Simulation summary

DFT (r2SCAN) gives Mn at the Σ7 [1̄11] symmetric tilt boundary with a (321) boundary plane in bcc Mo (area per solute atom of 0.93 nm²) (remark: this method missed its lab check) an E_seg,min (from a bulk Mo substitutional site, negative if bound) of -0.54 eV.